Calculated properties

[DFT-r2SCAN] cubic Laves phase Ir₂Yb: unscreened plasma energy of free electrons = 2.83 eV, least unscreened plasma energy over polarisations = 2.62 eV, lowest plasmon = 7.71 eV, plasmonic quality −ε1/ε2 at 633 nm = 0.34, sunlight absorbed by an opaque piece = 32 %, daylight through a 10 nm film = 12 %
[r2SCAN+rVV10] PuCePBr₂ [P3m1, trigonal]: unscreened plasma energy of free electrons = 1.46 eV, least unscreened plasma energy over polarisations = 0.30 eV, lowest plasmon = 11.72 eV, sunlight absorbed by an opaque piece = 71 %, daylight through a 10 nm film = 74 %, width of hyperbolic range = 0.00 eV